[Boltzmann equation in the hybrid HSE06] Mg4VO5 (R-3m), temperature: 300: mean width of the phonons, as a share of their frequency, at 300 K by the Boltzmann equation in HSE06 = 0.72 %, share of the lattice thermal conductivity that is tunnelling between modes at 300 K by the Boltzmann equation in HSE06 = 1.91 %
[Boltzmann equation in the hybrid HSE06] Cd4SiAs4 (P-421c), temperature: 300: mean width of the phonons, as a share of their frequency, at 300 K by the Boltzmann equation in HSE06 = 13.39 %
[Boltzmann equation in the hybrid HSE06] K2I4O11 (P1), temperature: 300: mean width of the phonons, as a share of their frequency, at 300 K by the Boltzmann equation in HSE06 = 10.07 %
[Boltzmann equation in the hybrid HSE06] MgAgSb (I-4c2), temperature: 300: mean width of the phonons, as a share of their frequency, at 300 K by the Boltzmann equation in HSE06 = 6.91 %, share of the lattice thermal conductivity that is tunnelling between modes at 300 K by the Boltzmann equation in HSE06 = 44.91 %
[Boltzmann equation in the hybrid HSE06] RuBO3 (R-3c), temperature: 300: mean width of the phonons, as a share of their frequency, at 300 K by the Boltzmann equation in HSE06 = 0.52 %, share of the lattice thermal conductivity that is tunnelling between modes at 300 K by the Boltzmann equation in HSE06 = 0.42 %
[Boltzmann equation in the hybrid HSE06] MgNiO2 (R-3m), temperature: 300, grain: 20: mean width of the phonons, as a share of their frequency, at 300 K by the Boltzmann equation in HSE06 = 1.19 %, share of the lattice thermal conductivity that is tunnelling between modes at 300 K by the Boltzmann equation in HSE06 = 1.18 %